DFT results

## BiSb3 [P2_1/m, monoclinic]
r2SCAN results
net magnetic moment μ: 0.00 Bohr magnetons per atom

## Sc4Zr5 [P6/mmm, hexagonal]
r2SCAN results
net magnetic moment μ: 0.00 Bohr magnetons per atom